DFT-r2SCAN run on the coincidence interface of Al3Sc(111) with Ta-terminated WC-type TaN(0001), matched at 1:4 surface cells, rotated by 0°, TaN strained by -1.6% and -1.6% (remark: an idealized interface) finished: nearest-neighbour Al–N distance across the interface = 3.78 Å, nearest-neighbour Al–Ta distance across the interface = 2.82 Å, nearest-neighbour Sc–N distance across the interface = 4.02 Å, nearest-neighbour Sc–Ta distance across the interface = 3.06 Å